{"compound": "amorphous SiO2 bearing 4.1 OH groups per square nanometer", "system": "surface O atom (bonded to H and Si, and to Zr of the adsorbate; 0.6 Å below the adsorbate-free surface's top heavy atom) beside the adsorbed product of the step O-H* + (O)2Zr(NMe2)2* → (O)3Zr(NMe2)* + HNMe2 (earlier: Zr(NMe2)4 binds at O-H and loses NMe2 as HNMe2, then the grafted group loses NMe2 as HNMe2 to another O-H), at a coverage of 0.69/nm²", "method": "r²SCAN on r²SCAN+rVV10 geometries", "remark": "one small patch, and a learned potential made the glass; the surface is metastable, as it has a lower form; the product may have lower forms", "Bader atomic charge q(O) in the electronic ground state [e]": -1.49, "Bader charge on O in the core-hole state, including the charge of the hole [e]": -0.90}
{"compound": "Ge(111), with one F on each top Ge atom", "system": "etch step F(g) → F (on the site's own Ge), with none of the surface's bonds parted (the first reaction of F• near the Ge-Ge back bond of (*Ge)2GeF2; once the site has reacted with 1 F2), 1.25 nm² cell", "method": "r²SCAN+rVV10", "remark": "not checked against measurements; an adsorbed atom starts beneath the surface; its electronic state is in doubt", "reaction energy from the separated reactants to the product [eV]": -3.10}